First-principles data

* two-atom system of uncharged Mn and Kr in free space, for the lowest-energy unrestricted determinant found: scalar-relativistic Hartree-Fock (remark: unlike r2SCAN's) N↑ − N↓ at 1.3 Å separation 5, N↑ − N↓ at 1.4 Å separation 5, N↑ − N↓ at 1.5 Å separation 5
* cubic LiCu2Si [Fm-3m, cubic], r2SCAN lattice parameters and atomic positions: LAK areal ballistic conductance for transport normal to the (001) plane 0.806 ×10¹⁵ S/m², areal ballistic conductance for transport normal to the (110) plane 0.810 ×10¹⁵ S/m², areal ballistic conductance for transport normal to the (111) plane 0.835 ×10¹⁵ S/m²